Simulation summary

Q: What does PBEsol give for rock-salt SrPo?
A: The longitudinal speed of sound in a polycrystal is 2.997 km/s, the transverse speed of sound in a polycrystal is 1.727 km/s and the elastic Debye temperature is 168.9 K.

Q: What does r2SCAN give for ordered Sn0.5Ge0.5Te (space group #5)?
A: The calculated widest gap near the Fermi level is 0.273 eV and the calculated gap between filled and empty levels is 0.273 eV.

Q: What does r2SCAN give for CoRuAg3Cu3 (space group P2/m) (remark: doubtful)?
A: The volume is 14 Å³ per atom.

Task: estimate the PET-OMat-S (machine-learned potential) result for Al2RuCo3Nb4 (space group #5) (remark: doubtful: the cell and its end members may not have kept one structure).
Answer: energy of mixing from Nb2Co2Al and Nb2Ru2Al in the Immm structure 4.338 meV/atom

Q: What does PBEsol give for La2Pd3AuSb4 (space group P-4m2)?
A: The density of states within about 0.4 eV of the Fermi level is 0.380 states/eV per atom.

Task: estimate the MACE-MPA-0 (machine-learned potential) result for P_Te (site 3 of 4) in ordered Mg0.2Cd0.8Se0.2Te0.8 (space group #8) (1/12 substitution).
Answer: substitution energy 0.9 eV

Q: What does PBE0@PBE give for the (100) face of Li2CN2 (space group #139) (5.5 Å thick layer)?
A: The calculated band gap is 5.0 eV.

Task: estimate the HSE12s result for Cu_Ru in CoRuVSi3 (space group #160) (1/4 substitution).
Answer: density of states within about 0.4 eV of the Fermi level 0.366 states/eV per atom

Q: What does HSE06 give for Cu_Y[0] in CuYAs2 (space group #12) (cell size N_atoms = 32)?
A: The density of states within about 0.4 eV of the Fermi level is 0.206 states/eV per atom.

Q: What does r²SCAN+SOC give for Fe_Si (6-fold site) in Pt2Si3 (space group #194) (16.7% Fe-doped)?
A: The density of states within about 0.4 eV of the Fermi level is 0.348 states/eV per atom, the net spin moment of the cell is 3.127 μB, the largest spin moment on one atom is 3.270 μB and the largest orbital moment on one atom, in size is 0.097 μB.

Q: What does HISS give for the (100) face of RuSrGe3 (space group #107) (13.3 Å thick layer)?
A: The calculated band gap is 0.0 eV.

Q: What does SG4 give for the (10-10) surface of CaMgAl (space group P-62m) (6.8 Å film)?
A: The calculated band gap is 0.0 eV.